Computed values

At the LAK level, Cs4Au2SbP (Amm2) (remark: doubtful) shows a CBM effective mass of 0.51 m_e.